formula  space group  system  theory  result
MoNi2Al  P4/mmm  (110) surface, 3.8 Å film  WC  density of states within about 0.2 eV of the Fermi level 0.826 states/eV per atom
Nb5In  P4/mmm  (110) surface, 7.2 Å film  r²SCAN+rVV10  work function 4.67 eV
AgLaSrSTe2  Cmcm, no. 63  -  DFT (PBEsol)  mean electron effective mass 0.66 m_e
ZrTa2Nb3  P4/mmm  (110) surface, 7.0 Å film  DFT (PBEsol)  work function 4.68 eV
Mg2ScCu9  C2/m  neutral Mg vacancy, 36-atom cell  r2SCAN meta-GGA  density of states within about 0.4 eV of the Fermi level 0.435 states/eV per atom
strontium oxide chloride (Sr4OCl6)  P63mc, no. 186  K_Sr (10-fold site), 1-in-16 replacement  HSE06 hybrid DFT  calculated widest gap near the Fermi level 4.065 eV; calculated gap between filled and empty levels 1.913 eV; net spin moment of the cell 1 μB; largest spin moment on one atom 0.904 μB
Sr3Ga2P4  C2/c  -  HSE06 hybrid DFT  volume 24.9 Å³/atom
Th2S3-type Ti2O3  Pnma  -  DFT (PBEsol)  calculated gap between filled and empty levels 0.098 eV